crystal & space group & system & theory & remark & result & measured \\
\hline
Ga$_2$SeS & P$\bar{3}$m1, No. 164 & - & PBE+D3(BJ) & - & cell volume per atom 23.0 Å^3/atom & - \\
GeSc$_2$Te$_4$ & R$\bar{3}$m, No. 166 & - & rVV10 & - & calculated electronic band gap 0.73 eV & - \\
Si$_2$GeSn & P$\bar{4}$m2, No. 115 & +0.75% isotropic strain within the (001) plane & PBE & - & a 4.156 Å; unit cell dimension c 5.819 Å; theoretical density 4.089 g/cc; average nearest-neighbor distance ⟨d$_{NN}$⟩ 2.509 Å; min. Si–1NN distance 2.479 Å; distance from silicon to the furthest atom in its first coordination sphere 2.597 Å & - \\
Bi3SbS2Te4 & Cm & +2.25% shear strain between [100] and [010] & LDA & - & average nearest-neighbor distance ⟨d$_{NN}$⟩ 2.886 Å; min. S–1NN distance 2.589 Å; distance from sulfur to the furthest atom in its first coordination sphere 3.174 Å & - \\
In$_2$GaTe$_2$S$_2$ & Pm, No. 6 & - & PBE+D3(BJ) & - & min. Ga–1NN distance 2.268 Å; distance from gallium to the furthest atom in its first coordination sphere 3.102 Å & - \\
Co$_2$GeSi & P4/mmm, No. 123 & - & LDA & - & total magnetic moment per atom 0.18 μB/atom & - \\
rocksalt AgF & - & under biaxial strain of +1% in the (110) plane, other dimensions fixed & LDA & - & average Fermi velocity 2.211 10⁵ m/s; ΔE vs. the undeformed cell 1.501 meV atom⁻¹; average of the two in-plane principal stresses (tension taken as positive) 1.761 GPa & - \\
Ca$_2$MgZnN$_2$I$_2$ & Cmm2, No. 35 & - & PET-OMat-S (machine-learned potential) & - & VRH shear modulus G 12.22 GPa; Hill-averaged Young's modulus 33.06 GPa & - \\
PbFe$_2$HfO$_6$ & P4/mmm, No. 123 & pressurized to 6 GPa & SCAN & - & DOS within ~0.2 eV of E$_F$ 0.431 states/eV per atom; spin polarization near E$_F$ -49.83 % & - \\
In$_2$Al$_5$P$_2$As$_5$ & R3m, No. 160 & - & PBE & - & calculated direct band gap 0.762 eV & - \\
fluorite-type Si$_2$Ni & - & - & MACE-MPA-0 (machine-learned potential) & - & E$_{form}$ -0.35 eV atom⁻¹ & formation enthalpy -86.5 kJ/mol, or -0.299 eV/atom (298 K) \\
BaAg2ZrTe4 & Cmm2 & - & r2SCAN & - & bulk modulus 21 GPa & - \\
body-centered tetragonal ZnO & - & - & LDA & - & a 5.458 Å; unit cell dimension c 3.214 Å; theoretical density 5.647 g/cc; average nearest-neighbor distance ⟨d$_{NN}$⟩ 1.919 Å & ZnO (zincite, P63mc): density 5.67 g/cm³ \\
KLaTi2O6 & I-42m & +2% uniaxial strain along [001] & PBEsol+U & - & cell volume per atom 12.0 Å^3/atom & - \\
W$_2$MoO$_9$ & Cmmm, No. 65 & +2.4% isotropic strain within the (001) plane & PET-OMat-S (machine-learned potential) & - & cell volume per atom 16.2 Å^3/atom & - \\
AuGaBr4 & C2/m & - & LDA & without LO-TO splitting & highest optical phonon frequency at Γ 283 1/cm & - \\